First-principles data

compound; space group; case; theory; remark; result
(100)-oriented Ge2Si5C surface; No. 82; 13.2 Å film; HSE06@PBE; -; theoretical smallest direct gap 0.927 eV
In2TeSe; No. 160; 2D slab, 3 layers; r2SCAN+D3(BJ); doubtful; ionization potential 5.02 eV
InGaSSe; -; sheet; HSE06@PBE; -; "theoretical widest gap near the Fermi level 2.370 eV; theoretical gap between filled and empty levels 2.370 eV"
CsRb5Au2Ge8; No. 25; -; DFT (LDA); doubtful; hole mass (harmonic mean over directions) 0.508 m_e